SrCaFe2O5 in No. 33 / r²SCAN+U / net moment: 0.00 μB per atom
K2PdPuO6 in No. 139 / r²SCAN / net moment: 0.10 μB per atom
Li3AmO4 in No. 139 / r²SCAN / net moment: 0.00 μB per atom
Np2N3 in Ia-3 / r²SCAN / net moment: 1.00 μB per atom
Sr4Sn2N in No. 141 / r²SCAN / net moment: 0.08 μB per atom
TiIr2Cu in No. 123 / r²SCAN / net moment: 0.09 μB per atom
Na3FeS3 in No. 14 / r²SCAN / net moment: 0.00 μB per atom
Sc3TiAl4 in No. 123 / r²SCAN / net moment: 0.11 μB per atom
CaZrZn in No. 139 / r²SCAN / net moment: 0.00 μB per atom
CrMnRh4Ga2 in P4/mmm / r²SCAN / net moment: 0.00 μB per atom
Fr4CoO3 in No. 2 / r²SCAN+U+rVV10 / net moment: 0.00 μB per atom
Ba3YFe2O9 in No. 156 / r²SCAN+U / net moment: 0.27 μB per atom